(110)-oriented B2 TiOs surface by r²SCAN (remark: on (110), nearest to Os) => barrier to splitting adsorbed N2 in r2SCAN 0.87 eV, transition-state energy for splitting N2 in r2SCAN -0.63 eV